At the mBJ level, yttrium scandium tantalum oxide (Y5ScTa2O14) [C2/m, monoclinic] shows a reciprocal of the direction-averaged inverse hole effective mass of 2.683 m_0.
According to PBE, In2AlPAs2 [I-4m2, tetragonal] has a reciprocal of the direction-averaged inverse hole effective mass of 0.089 m_0, a modulus of rigidity (Hill average) of 31.73 GPa, an E_Hill of 80.52 GPa, a second-order elastic constant C11 of 107.0 GPa and a second-order elastic constant C12 of 23.68 GPa.
According to PBEsol, scandium indium aluminum oxide (ScInAl2O6) [R3, rhombohedral] has a reciprocal of the direction-averaged inverse hole effective mass of 2.017 m_0.
According to PBEsol, SnSi2O6 [C2, monoclinic] (-2.4% (100) biaxial strain) (remark: doubtful) has a reciprocal of the direction-averaged inverse hole effective mass of 2.708 m_0.
According to SCAN, potassium platinum carbide (K2PtC2) [P-3m1, trigonal] (shear strain of +5.4% between the [11-20] and [1-100] directions) (remark: doubtful) has a reciprocal of the direction-averaged inverse hole effective mass of 0.415 m_0.
At the LDA level, Pb4SSe3 [Pmm2, orthorhombic] (remark: doubtful: the gap is so narrow that the bands may be inverted) shows a reciprocal of the direction-averaged inverse hole effective mass of 0.111 m_0.
At the PBEsol level, Ge3Si3N8 [R3, rhombohedral] (-3% (0001) biaxial strain) (remark: doubtful) shows a reciprocal of the direction-averaged inverse hole effective mass of 1.237 m_0.
According to r2SCAN+D3(BJ), gallium aluminum nitride (Ga3AlN4) [R-3m, rhombohedral] (+0.75% (0001) biaxial strain) (remark: doubtful) has a reciprocal of the direction-averaged inverse hole effective mass of 0.711 m_0.